Within r2SCAN+U, TlCeIn₂Br₆ (space group R3) is found to have an E(VB) − E(VB−1) in the spin channel of the valence-band maximum of 0.24 eV and an energy offset to the valence-band maximum of the other spin channel of 0.23 eV.